PBEsol predicts that a neutral Cu vacancy in TaCu$_2$LaBa$_2$O$_8$ in P4/mmm, No. 123 (pure-element reservoirs, 28-atom supercell) has a ΔE$_f$ of 1.6 eV.